crystal & system & method & remark & Bader charge of the molecule [e] & bond length in the molecule [Å] & largest displacement of an atom of the glass [Å] & strain energy of the glass [eV] \\
\hline
SiO2 in a low-density amorphous state & one HCl molecule, guest stationary in the most stable position of one cell, its centre 3.28 Å from the nearest atom of the empty glass, nearest guest–host pair H–O at 2.03 Å & r2SCAN+rVV10 & the glass is a bond-switching model & 0.00 & 1.290 & 0.06 & 0.02 \\